Simulation summary

| Formula | Symmetry | Case | Functional | Net magnetic moment [μB/atom] |
|---|---|---|---|---|
| triclinic TiVMn2S8 | P-1, triclinic | - | r2SCAN | 0.58 |
| monoclinic Cr2ZrS4 | C2/m, monoclinic | (001) surface plane, 10.8 Å film | HSE06 | 1.03 |